## TaSnS4 [P2_1/m], sheet, layer number N = 1
r²SCAN+D3(BJ) results
remark: doubtful
density of states within about 0.2 eV of the Fermi energy: 0.218 states/eV per atom

## LaTaN2O [Pbcm]
r2SCAN results
directional harmonic mean hole mass ⟨1/mh*⟩⁻¹: 2.350 m0

## Mg2TiSiN4 [Pmn2_1], point defect O_{N} (site 1 of 3), 1-in-16 replacement
PBEsol results
remark: doubtful: the moment doesn't fit the electron count, so bands are partly filled on this k-mesh
total spin moment ms of the cell: 0.852 μ_B
highest spin moment of any atom: 0.375 μ_B

## Ta2O5 (tantala) [Cmcm], neutral point defect V_{Ta}, 42-atom host supercell
HSE06 results
calculated HOMO-LUMO energy gap ΔEHL: 2.228 eV
total spin moment ms of the cell: 1 μ_B
highest spin moment of any atom: 0.525 μ_B